Computed values

Calculations on AlCuNiZr (space group F-43m) with EAM (force field) (remark: without LO-TO splitting) yield an ω_max(Γ) of 240 cm^-1. Calculations on Cu3AsTe4 (space group Pmn2_1) with DFT-PBEsol (remark: without LO-TO splitting) yield an ω_max(Γ) of 200 cm^-1. With DFT-PBEsol, we obtain for Au4MnY (space group P4/mmm) (remark: without LO-TO splitting) an ω_max(Γ) of 186 cm^-1. Calculations on In2Pd8La (space group P-1) with DFT-PBEsol (remark: doubtful: it relaxed to a cell whose proportions differ from the given one's by over 8%; without LO-TO splitting) yield an ω_max(Γ) of 189 cm^-1.